Calculated properties

Crystal & Space group & Case & Functional & Remark & m_e* [mₑ] \\
\hline
S2 Se3 Te1 W3 & No. 8 & - & rev-vdW-DF2 & - & 0.59 \\
H2 S2 Se1 Th2 & No. 166 & nanosheet, layer count 1 & TASK & - & 0.84 \\
As1 Cl1 Se1 & No. 156 & nanosheet, layer count 1 & DFT-LDA & - & 0.19 \\
Be2 Se1 Te1 & No. 122 & - & r2SCAN-L & doubtful & 0.36 \\
B1 O3 Sb1 & No. 2 & nanosheet, 2 monolayers & r2SCAN+D3(BJ) & - & 1.25 \\
N2 O1 Zr2 & No. 139 & - & DFT-LDA & doubtful & 0.32 \\
Ba1 Ca3 O1 Sb2 & No. 107 & - & GGA-PBEsol & - & 0.16 \\
Cl2 O6 P2 Te1 & No. 147 & - & r2SCAN+D3(BJ) & - & 3.03 \\
Cu2HgSnSe2S2 & Fmm2 & - & HSE & - & 0.09 \\
calcium lead iodide (Ca2PbI6) & No. 162 & - & r²SCAN & - & 0.98 \\
Al2SSe2 & Imm2 & - & SCAN & - & 0.38 \\
manganese(II) fluorosulfate & No. 147 & nanosheet, 3 monolayers & LDA+U & - & 0.62 \\